{"formula": "SrCo₉Pb₂", "sg": "P4/mbm", "xc": "GGA-PBE", "net moment [μB per atom]": 1.05}